DFT results

At the PBEsol ΔSCF on r²SCAN+rVV10 geometries level, a C atom (in C9H17N2O3Zr; bonded to H, O and 2 C; one of 2 alike) of the adsorbed product of the step O-Zr(C5H5)(NMe2)2* + O3 → O-Zr(NMe2)2(C5H5O3)* (earlier: ZrCp(NMe2)3 binds at O-H and loses NMe2 as HNMe2) on α-cristobalite SiO2(101) with 4.9 single silanols per nm² (coverage 0.61 per nm²) (remark: not checked against measurements; the product may have lower forms) shows a core-level C 1s binding-energy shift (relative to C bonded to H, 2 C and Zr in gaseous ZrCp(NMe2)3) of 2.45 eV.